{"formula": "orthorhombic Fe2Pd4CuPt", "sg": "No. 65", "xc": "PBEsol+SOC", "remark": "doubtful: it includes the strain energy of another functional's geometry", "FePd2Cu–FePd2Pt mixing energy (I4/mmm endmembers as reference) [meV atom⁻¹]": 4.754}